First-principles data

1. HfSb (#198): HISS volume 21.8 Å³ per atom
2. MnFeNi₂ (#47): PBEsol (remark: not the ground state) volume 10.6 Å³ per atom